DFT results

1. orthorhombic sodium platinum sulfide Na2PtS2 (space group Cmc2_1): HSEsol calculated direct band gap 2.80 eV, density ρ 5.15 g/cm³, formation energy with respect to competing phases -36 meV atom⁻¹
2. rhombohedral Al2Sc2CO4 (space group R3m): HSE06 calculated direct band gap 3.23 eV